DFT results

compound; case; theory; remark; result
InGaZnO4 (amorphous, low density, 5.53 g/cm³); "Zn atom (bonded to 4 O; 2.78 Å from the defect) at an O vacancy (charge +2; the missing O was bonded to 1 In, 1 Ga and 1 Zn; nearest metals Ga at 1.8 Å, Zn at 1.8 Å, In at 2.2 Å, Zn at 2.8 Å and Zn at 3.3 Å)"; r²SCAN; "not checked against measurements; a learned potential made the glass; without the cell's charged background, about 0.2 eV higher per unit of positive charge; with the core hole its sign may differ"; "initial-state Zn 1s core-level shift (CLS) from the mean Zn binding energy in the defect-free film 0.03 eV; initial-state ΔBE(Zn 1s) vs. the same atom without the defect 0.02 eV"
Ni(EtCp)2 adsorbed on α-cristobalite SiO2(101) with 4.9 single silanols per nm²; coverage 0.61 per nm², intact; rev-vdW-DF2//r2SCAN+rVV10; the same calculation in r2SCAN+rVV10 missed its lab check; adsorption energy (negative if bound) -0.81 eV